| formula | space group | system | theory | remark | result |
|---|---|---|---|---|---|
| the reaction C2* → 2 C* on Ru(10-15) | - | - | harmonic transition-state theory on r2SCAN+rVV10//rev-vdW-DF2 | the same calculation in rev-vdW-DF2 missed its lab check on barriers | 200 °C forward rate constant, log10(k/s⁻¹) -6.2; 300 °C forward rate constant, log10(k/s⁻¹) -2.9; 400 °C forward rate constant, log10(k/s⁻¹) -0.6; log10 of the site-normalized backward rate constant in s⁻¹ at unit coverages, 300 °C -2.3 |
| a-InGaZnO$_{4}$ (low density, 5.53 g/cc) | - | O atom (bonded to 1 Ga and 3 Zn; 2.33 Å from the defect) at an O vacancy (charge 0; the missing O was bonded to 2 Ga and 3 Zn; nearest metals Zn at 1.7 Å, Ga at 1.7 Å, Ga at 2.3 Å, Zn at 2.4 Å and Zn at 2.5 Å) | DFT (r2SCAN) | such values missed their lab check; a learned potential made the glass | oxygen-17 quadrupolar coupling C_Q -1.99 MHz; asymmetry parameter η of the electric field gradient tensor 0.51 |
| methylated a-SiO$_{2}$ slab modeling SiOCH, bearing 2.8 Si-CH$_{3}$ groups and 1.4 OH groups per nm² | - | inhibitor layer of (3-aminopropyl)triethoxysilane (bound by APTES + H* → SiC7H18NO2* + C2H6O), cell footprint 1.45 nm² | optB88-vdW//r2SCAN+rVV10 | r2SCAN+rVV10 missed its lab check on layers' densities and losses; another form might fill its gaps; one patch of a glass that a learned potential made; the slab may have a lower form; this layer may not form | reaction energy per added molecule from 0 to 0.7 per nm² -1.16 eV; reaction energy per added molecule from 0.7 to 1.4 per nm² 0.18 eV |
| the aqueous cleavage of the Sn-O bond of Sn(CH3)(OH)2-OSn(OH)2CH3 (a cluster model of a tin-oxo resist) by HF | - | 3 further explicit waters, etchant at 1 mol/L, a path on which the metal first binds the new group | r2SCAN-D4/SMD//B3LYP-D4 | this method missed its lab check; no saddle was found, so a constrained structure stands in for it; includes the metal's uptake of water; the metal may hold too few waters; forms with a further bridge, which can be much lower, were left out | Gibbs free energy change at 25 °C on going from the separated reactants to transition state 4 (breaking of the Sn-O bond) -4.5 kJ/mol |
| benzene adsorbed on TiN(111), with a full layer of O in the places of the next N, and H on one O in three | - | molecular adsorbate, areal density 1.08 nm⁻² | r2SCAN+rVV10 | an idealized termination | net atoms-in-molecules (Bader) charge on the adsorbate 0.03 e; Φ(with adsorbate) − Φ(without adsorbate) 0.01 eV |
| a-Si$_{3}$N$_{4}$ with an areal density of 4.3 per nm² for NH$_{2}$ and 4.3 per nm² for NH | - | RuO4 adsorbed on a full inhibitor layer of acetylacetone (enol) (bound by Hacac + NH2* → C5H7O2* + NH3; 3.4 per nm²), cell footprint 1.16 nm² | transition-state theory on HSE06-D3(BJ)//r2SCAN+rVV10 | not checked against measurements; one patch of a glass that a learned potential made; the slab has a lower form; with estimated vibrations | Arrhenius activation energy for molecular desorption (250 °C) 0.29 eV; lg(k$_{des}$/s⁻¹), molecular desorption, T = 150 °C 11.9; lg(k$_{des}$/s⁻¹), molecular desorption, T = 250 °C 12.6; lg(k$_{des}$/s⁻¹), molecular desorption, T = 350 °C 13.0 |
| Ta | Im$\bar{3}$m | diffusion of interstitial Co | optB86b-vdW on r2SCAN geometries | the same calculation in r2SCAN missed its lab check | E$_{saddle}$,max − E$_{sub}$ 2.53 eV |
| Al7BN8 | Cm | O on N's site, an ordered alloy, on the 2a site with 1 B + 3 Al neighbours at a mean 1.83 Å, with the pure elements as reservoirs | hybrid DFT (HSE06) | a lower state may be missing; not checked against measurements | midgap formation energy -2.93 eV; stable charge state q at midgap E$_{F}$ 1 e; formation energy (charge +1, Fermi level at VBM) -5.46 eV |
| Mo5Si3 | I4/mcm | Cl on Si's site, the 4a Si site | RPBE | not checked against measurements | relative formation energy of Cl (most stable site = 0) under extreme Mo-rich conditions, at which a native defect forms at no energy cost 0.74 eV; relative formation energy of Cl (most stable site = 0) under extreme Si-rich conditions, at which a native defect forms at no energy cost 2.35 eV; formation energy relative to the most stable Cl site, at the midpoint of the chemical potential range 1.06 eV |
| zinc-blende InAs | F-43m | P on As's site, neutral, 1e20 defects/cm³ | PBEsol (partly with r2SCAN force constants) + T-matrix and Boltzmann transport | the same calculation in r2SCAN missed its lab check; the host's gap nearly or wholly closes in this functional | mean inverse phonon lifetime at 0.5 THz from defect-induced force-constant changes alone 0.0024 ns⁻¹; mean inverse phonon lifetime at 1 THz from defect-induced force-constant changes alone 0.10 ns⁻¹; mean inverse phonon lifetime at 1.5 THz from defect-induced force-constant changes alone 6.3 ns⁻¹; mean inverse phonon lifetime at 2 THz from defect-induced force-constant changes alone 7.8 ns⁻¹ |
| hydroxylated monoclinic HfO$_{2}$($\bar{1}$11) with terminal and bridging OH densities of 2.3 and 2.3 nm⁻² respectively | - | band of the antisymmetric Hf-O stretch of O bonded to four Hf (mixed with the skeletal bend at Hf bonded to two Cl and three O; skeletal bend at Hf bonded to six O; one mode per cell) at the reacting site before the step (O)2HfCl2* + H2O → (O)2HfCl(OH)* + HCl (earlier: HfCl4 binds at O-H and loses Cl as HCl, then the grafted group loses Cl as HCl to another O-H), cell covering 1.3 square nanometres | rev-vdW-DF2 | not checked against measurements; less sure, as it couples to atoms that were held | IR intensity per cell from the dynamic dipole normal to the surface 12 km/mol |
| amorphous In-Ga-Zn oxide (In:Ga:Zn = 2:3:1) | - | H atom (neighbours Ga at 1.60 Å (which has 3 O), In at 1.92 Å (5 O); nearest O at 2.43 and 2.50 Å) at an O vacancy holding one H (charge +1; as H on metal; the missing O was bonded to 2 In, 1 Ga and 1 Zn; nearest metals Ga at 1.8 Å, In at 2.1 Å, Zn at 2.5 Å, In at 2.5 Å and In at 3.6 Å) | HSE06 on r2SCAN geometries | such values missed their lab check, which had only other elements; a learned potential made the glass | ²H quadrupole coupling C_Q (eQV_zz/h) 0.102 MHz; asymmetry parameter η of the electric field gradient tensor 0.09 |
| Ta(NH)Cl* → TaCl* + NH* on the N-terminated ε-TaN(10$\bar{1}$1) surface | - | - | RPBE//rev-vdW-DF2 | this method puts whole depositions too far uphill | ΔE$_{rxn}$ (species adsorbed separately) 0.36 eV |
| Cl⁺ fragment ion production via e⁻ + AsCl$_{2}$(SH) → AsCl(SH) + Cl⁺ + 2e⁻ in the gas phase | - | - | r2SCAN-D4//ωB97X-D3(BJ) | not checked against measurements | thermochemical threshold E$_{th}$(0 K) 16.17 eV |
| CoSi2 | Fm-3m | randomly placed Co vacancies, 5.8 per 100 lattice sites, or 17% of the Co sites | r2SCAN on PBEsol geometries | - | DOS at E$_{F}$ 0.28 states/(eV atom) |
| (001)Si/SiO$_{2}$ structure (model no. 3) | - | O atom (bonded to 2 Si at 1.63 to 1.65 Å with an angle of 133°; 3.0 Å from the defect's centre; 1.4 Å into the amorphous SiO2 from the interface) at a Si dangling bond (backed by three Si, a centre of the Pb family) with P in place of the Si (charge 0; 0.8 Å into the Si from the interface) in a stack | PBEsol ΔSCF on HSE06 geometries | atoms' shifts narrowly missed their lab check; one small model of the interface | core-level shift (CLS) of O 1s from its mean binding energy inside the pristine (defect-free) amorphous SiO$_{2}$ -0.79 eV; O 1s ΔBE (initial-state part, ref. mean BE inside a-SiO$_{2}$ without the defect) 0.04 eV; ΔBE(O 1s), final-state component, w.r.t. avg. BE inside defect-free a-SiO$_{2}$ -0.83 eV |
| polar orthorhombic (Pca21) HfO$_{2}$ with Ca on 9.38% of the cation sites and compensating vacancies on 4.69% of the O sites | - | stress-free, Hf$_{29}$Ca$_{3}$O$_{61}$ SQS supercell, one configuration | hybrid DFT (HSE06) | not checked against measurements; the polar phase is strongly distorted; a more distorted form of the stress-free polar phase is lower | arithmetic mean of the Voigt and Reuss bulk moduli 186 GPa; arithmetic mean of the Voigt and Reuss shear moduli 80 GPa |
| the gas-phase dissociative ionization e⁻ + ZnMe(SH) → ZnMe + SH⁺ + 2 e⁻ | - | - | ωB97M-V//ωB97X-D3(BJ) | not checked against measurements | thermochemical threshold E$_{th}$(0 K) 14.11 eV |
| Be-doped wurtzite AlN with 18.8% cation substitution and compensating N vacancies on 6.25% of N sites | - | stress-free, Al$_{39}$Be$_{9}$N$_{45}$ SQS supercell, one configuration | r2SCAN+rVV10 | the same calculation in HSE06 missed its lab check | theoretical energy gap (counting any defect levels) 2.47 eV |
| B-Ta$_{2}$O$_{5}$ | - | Ta-site W, each chemical potential set to the energy per atom of the pure element | hybrid DFT (HSE06) | a hybrid suits this metal reservoir poorly; not checked against measurements | formation energy (charge -3, Fermi level at VBM) 16.91 eV |
| CH3C(C)N* on Al-terminated Al3Ta(110) | - | - | rev-vdW-DF2 | - | internal C-N bond length of the adsorbate 1.39 Å |
| gas-phase ion-pair formation e⁻ + Sn(OtBu)4 → Sn(OtBu)3⁻ + OtBu⁺ (rearranged) + e⁻ | - | - | B2GP-PLYP-D3(BJ)//ωB97X-D3(BJ) | not checked against measurements | thermochemical threshold E$_{th}$(0 K) 6.29 eV |
| gas-phase reaction SnHMe3 → SnMe3 + H | - | - | a collision-limit estimate on ωB97M(2)//PBE0-D3(BJ) | not checked against measurements | log10 k$_{∞}$ (s⁻¹), upper bound, 200 °C -18.8; log10 k$_{∞}$ (s⁻¹), upper bound, 300 °C -12.6; log10 k$_{∞}$ (s⁻¹), upper bound, 400 °C -8.2 |
| 4H-SiC | - | C-site N paired with a C-on-Si antisite, 4H structure, charge state +1, at the silicon site coordinated by 4 C at 1.88 to 1.89 Å and the carbon site coordinated by 4 Si at 1.88 to 1.90 Å | DFT (r2SCAN) | - | mean Bader charge per atom for 2 C atoms lying 4.0 Å from the defect center -2.73 e |